We ran r2SCAN meta-GGA on Na2Au3Pb [R-3m] and found that its magnetic moment is 0.0 μB per atom.
When NaAg2PO4 [I-42m] is calculated with r2SCAN meta-GGA, the magnetic moment is 0.0 μB per atom.
When Mn2NBr [R-3m] is calculated with r²SCAN+rVV10, the magnetic moment is 0.0 μB per atom.
When YTh2SiN5 [P4/ncc] is calculated with r2SCAN meta-GGA, the magnetic moment is 0.0 μB per atom.
When Pb2GeSiO6 [R3] is calculated with r²SCAN+rVV10, the magnetic moment is 0.0 μB per atom.
We ran r²SCAN+rVV10 on Na2Pb2S3 [I213] and found that its magnetic moment is 0.0 μB per atom.
When Cs2NaInBi2 [Ibam] is calculated with GGA-PBE, the magnetic moment is 0.0 μB per atom.
When La2MoO6 [C2/c] is calculated with GGA-PBE, the magnetic moment is 0.0 μB per atom.